DFT results

## amorphous ternary oxide containing gallium and zinc in a mole ratio of 1 to 5, Zn atom (neighbours O at 1.98, 2.02, 2.07 and 2.11 Å; H at 1.78 Å; nearest metal Zn at 2.94 Å; 1.78 Å from the defect) at interstitial H (charge 0; as H on metal; nearest metals Zn at 1.7 Å, Zn at 1.8 Å, Zn at 3.1 Å, Zn at 3.3 Å and Ga at 3.3 Å)
HSE06 on r2SCAN geometries results
remark: a learned potential made the glass; the structure isn't a minimum in HSE06; the isotropic part lacks core polarization; this form is never the stable one in HSE06
isotropic ⁶⁷Zn hyperfine coupling: -70.3 MHz
principal ⁶⁷Zn hyperfine value (smallest in size): -61.7 MHz
principal ⁶⁷Zn hyperfine value (middle in size): -64.3 MHz
principal ⁶⁷Zn hyperfine value (largest in size): -84.8 MHz

## amorphous InGaZnO4, Zn atom (neighbours O at 1.87 and 1.95 Å; H at 1.96 Å; nearest metal Ga at 2.54 Å; 1.85 Å from the defect) at an O vacancy holding one H (charge 0; as H on metal; the missing O was bonded to 1 Ga and 2 Zn; nearest metals Zn at 1.9 Å, Ga at 1.9 Å, Zn at 2.2 Å, Ga at 2.8 Å and Zn at 2.9 Å)
LAK on r2SCAN geometries results
remark: not checked against measurements; a learned potential made the glass; the structure isn't a minimum in HSE06; the isotropic part lacks core polarization; this form is never the stable one in HSE06
isotropic ⁶⁷Zn hyperfine coupling: 310 MHz
principal ⁶⁷Zn hyperfine value (smallest in size): 294 MHz
principal ⁶⁷Zn hyperfine value (middle in size): 299 MHz
principal ⁶⁷Zn hyperfine value (largest in size): 338 MHz

## amorphous ternary oxide containing gallium and zinc in a mole ratio of 1 to 1, Zn atom (neighbours O at 1.94, 2.00, 2.02 and 2.03 Å; nearest metal Zn at 2.78 Å; 4.99 Å from the defect) at an O vacancy holding one H (charge 0; as H on metal; the missing O was bonded to 1 Ga and 3 Zn; nearest metals Ga at 1.9 Å, Zn at 2.4 Å, Zn at 2.6 Å, Ga at 2.8 Å and Zn at 2.9 Å)
HSE06 on r2SCAN geometries results
remark: not checked against measurements; a learned potential made the glass; the isotropic part lacks core polarization; this form is never the stable one in HSE06
isotropic ⁶⁷Zn hyperfine coupling: -3.7 MHz
principal ⁶⁷Zn hyperfine value (smallest in size): 0.0 MHz
principal ⁶⁷Zn hyperfine value (middle in size): -4.5 MHz
principal ⁶⁷Zn hyperfine value (largest in size): -6.5 MHz

## amorphous ternary oxide containing gallium and zinc in a mole ratio of 1 to 2, Zn atom (neighbours O at 1.90, 1.90, 1.98 and 2.22 Å; nearest metal Ga at 2.84 Å; 4.76 Å from the defect) at an O vacancy (charge +1; the missing O was bonded to 1 Ga and 2 Zn; nearest metals Ga at 1.7 Å, Zn at 2.0 Å, Zn at 2.3 Å, Ga at 3.2 Å and Ga at 3.5 Å)
HSE06 on r2SCAN geometries results
remark: not checked against measurements; a learned potential made the glass; the isotropic part lacks core polarization; this form is never the stable one in HSE06
isotropic ⁶⁷Zn hyperfine coupling: 18.2 MHz
principal ⁶⁷Zn hyperfine value (smallest in size): 17.0 MHz
principal ⁶⁷Zn hyperfine value (middle in size): 17.8 MHz
principal ⁶⁷Zn hyperfine value (largest in size): 20.0 MHz

## amorphous mixed oxide of indium, gallium and zinc in the atomic proportions 1:3:6, Zn atom (neighbours O at 1.95, 1.96, 2.14 and 2.18 Å; nearest metal Zn at 2.91 Å; 1.96 Å from the defect) at an O vacancy (charge +1; the missing O was bonded to 4 Zn; nearest metals Zn at 1.9 Å, Zn at 2.0 Å, Zn at 2.3 Å, Zn at 2.5 Å and Zn at 2.6 Å)
HSE06 on r2SCAN geometries results
remark: not checked against measurements; a learned potential made the glass; it may ionize in a larger cell; the isotropic part lacks core polarization; this form is never the stable one in HSE06
isotropic ⁶⁷Zn hyperfine coupling: 133 MHz
principal ⁶⁷Zn hyperfine value (smallest in size): 126 MHz
principal ⁶⁷Zn hyperfine value (middle in size): 128 MHz
principal ⁶⁷Zn hyperfine value (largest in size): 143 MHz

## amorphous mixed oxide of indium, gallium and zinc in the atomic proportions 1:1:2, Zn atom (neighbours O at 1.94, 1.97, 1.98 and 2.07 Å; nearest metal Zn at 2.77 Å; 4.98 Å from the defect) at an O vacancy (charge +1; the missing O was bonded to 1 Ga and 2 Zn; nearest metals Ga at 1.9 Å, Zn at 2.1 Å, Zn at 2.5 Å, Zn at 3.2 Å and Ga at 3.3 Å)
HSE06 on r2SCAN geometries results
remark: not checked against measurements; a learned potential made the glass; the isotropic part lacks core polarization; this form is never the stable one in HSE06
isotropic ⁶⁷Zn hyperfine coupling: 8.6 MHz
principal ⁶⁷Zn hyperfine value (smallest in size): 7.7 MHz
principal ⁶⁷Zn hyperfine value (middle in size): 8.3 MHz
principal ⁶⁷Zn hyperfine value (largest in size): 9.7 MHz